* K2ZnSbH (P21/m): r²SCAN+rVV10 m*_h,b 0.38 m0, hole effective mass along the c axis 2.4 m0
* Li3Nb4O12 (P1): r²SCAN shifted to the HSE06 gap RI (long-wavelength limit) 2.22, electronic dielectric constant 4.92, n(589 nm) 2.43, long-wavelength birefringence 0.120, optical anisotropy Δn (589 nm) 0.227, absorption threshold for vertical transitions at α = 1 μm⁻¹ 2.15 eV
* SrLa5In6 (Immm): DFT-r2SCAN electronic DOS at the Fermi energy 0.59 per eV per atom
* CuIn (P6/mmm): DFT-r2SCAN electric field gradient (EFG) V_zz at copper nuclei -2.19 ×10²¹ V/m², EFG asymmetry parameter η at the Cu site 0.55, magnitude of the Cu quadrupole coupling constant 11.7 MHz, highest nuclear quadrupole resonance frequency of copper 6.11 MHz